DSH predicts that Al$_{7}$PSb$_{6}$ (No. 119) has a theoretical lowest direct bandgap of 1.533 eV. PBEsol gives PtTl2F6 (P-3m1) (+3% uniaxial strain along [1-100]) a theoretical lowest direct bandgap of 2.262 eV. MN15 gives Li2O (Pnma) a theoretical lowest direct bandgap of 9.339 eV. DD-PBE0 gives BCdH$_{5}$ (No. 15) (biaxial ε$_{∥}$ = -0.5%, (001) plane) a theoretical lowest direct bandgap of 4.356 eV.